Relaxed structures from a DFT study of an ordered monolayer of the phosphonic acid C6H2F5O3P (R-PO(OH)2 → RPO3H* + ½ H2, R = pentafluorophenyl) on bare Cu(111)

They can include metastable forms, forms that only their symmetry keeps from distorting, and reference structures, such as a clean host or a free molecule. Many lattices were held, and may come from another functional. Learned potentials proposed many of the starting structures, and made any amorphous part.

A slab (12 C, 40 Cu, 10 F, 2 H, 6 O and 2 P atoms), relaxed in rev-vdW-DF2 with the first 20 atoms held:
72
Lattice="10.07 4.3604 0 -2.5175 4.3604 0 0 0 36" pbc="T T F"
Cu 0 1.453 1
Cu 2.518 1.453 1
Cu -1.259 3.634 1
Cu 1.259 3.634 1
Cu 3.776 3.634 1
Cu 6.294 3.634 1
Cu 2.518 5.814 1
Cu 5.035 5.814 1
Cu 7.553 5.814 1
Cu 6.294 7.994 1
Cu 1.259 0.727 3.055
Cu 0 2.907 3.055
Cu 2.517 2.907 3.055
Cu 5.035 2.907 3.055
Cu 1.259 5.087 3.055
Cu 3.776 5.087 3.055
Cu 6.294 5.087 3.055
Cu 8.811 5.087 3.055
Cu 5.035 7.267 3.055
Cu 7.553 7.267 3.055
Cu 0.017 0.008 5.137
Cu -1.258 2.204 5.133
Cu 1.256 2.201 5.135
Cu 3.785 2.19 5.115
Cu 5.034 4.384 5.133
Cu 7.553 4.37 5.104
Cu 6.275 6.542 5.132
Cu 0.003 4.352 5.166
Cu 2.501 4.379 5.166
Cu 3.777 6.537 5.152
Cu 2.512 1.464 7.139
Cu 3.787 3.655 7.144
Cu 6.311 3.661 7.15
Cu 6.285 8.007 7.147
Cu -0.022 1.459 7.171
Cu 2.494 5.842 7.24
Cu 7.558 5.823 7.151
Cu 1.29 3.63 7.303
Cu -1.277 3.654 7.293
Cu 5.064 5.824 7.311
O 2.489 6.413 9.157
O 5.013 5.904 9.307
O 1.396 3.39 9.427
O -1.16 3.744 9.414
O -0.244 1.438 9.64
H 0.473 0.725 9.752
F 7.306 4.325 9.825
P 0.032 2.966 9.97
P 3.668 5.954 10.027
H 2.613 4.061 10.268
O 3.354 4.578 10.728
C 6.78 4.087 11.048
C 6.316 2.806 11.374
F 0.301 5.506 11.476
F 7.143 6.387 11.571
C 0.035 3.155 11.769
C 6.71 5.159 11.93
F -0.271 0.825 12.267
C 0.168 4.441 12.307
C -0.143 2.11 12.682
C 5.82 2.636 12.672
F 2.878 5.788 13.11
C 6.187 4.957 13.206
C 5.749 3.689 13.583
C 0.129 4.687 13.675
C -0.193 2.328 14.055
F 6.119 5.986 14.074
F 2.754 1.582 14.153
C -0.053 3.622 14.556
F 5.263 3.49 14.823
F -0.35 1.29 14.901
F -0.089 3.839 15.877
